compound & symmetry & theory & volume [Å3/atom] \\
\hline
Si3Ge5 & Pmm2 & HSE06 hybrid DFT & 21.8 \\
ordered Zr0.5Ti0.25Hf0.25N & P3m1 & r2SCAN+SOC & 11.3 \\